DFT results

- a-InGaZnO4 (low density, 5.53 g/cc), O atom (bonded to 3 In; 2.88 Å from the defect) at interstitial H (charge -1; as H on metal; nearest metals In at 1.8 Å, In at 2.3 Å, Ga at 3.2 Å, Zn at 3.5 Å and Ga at 3.5 Å): DFT-r2SCAN (remark: not checked against measurements; a learned potential made the glass; usually not the lowest form at this charge; without the cell's charged background, about 0.2 eV higher per unit of positive charge; with the core hole its sign may differ) O 1s BE shift (initial state only) vs. mean O BE of the defect-free film -0.61 eV, initial-state O 1s core-level binding energy shift relative to the same atom in the defect-free structure -0.32 eV